Calculated properties

Formula; Space group; Case; Functional; Remark; Result
Rb2TaSCl5; I4mm, tetragonal; -; DFT-r2SCAN; -; "cell parameter a 7.039 Å; unit cell dimension c 10.44 Å"
Sc2AsSb; R-3m; (11-20) surface, 3.9 Å film; HSEsol; doubtful: this k-mesh is coarse for a metal; electron affinity (EA) 3.8 eV